Computed values

Calculations on HgV4O10 (C2/m) with r²SCAN+U yield a log moment slope with log volume of 0.19 and a hydrostatic bulk modulus of 49.9 GPa.
Calculations on CeY3S6 (P21/m) with HSE06 yield a computed least direct gap of 1.88 eV.
Calculations on YbNiGe (Pnma) with r²SCAN yield a states at the Fermi level of 1.08 per eV per atom.
Calculations on SrCrP2O7 (P21/c) with r²SCAN+U yield an electron density of states mass of 12 m_e, an effective density of conduction states at 300 K of 1.1e+21 per cm³, a distance to the next conduction band of its spin of 0.00 eV, a hole density of states mass of 18 m_e, an effective density of valence states at 300 K of 2e+21 per cm³ and a distance to the next valence band of its spin of 0.00 eV.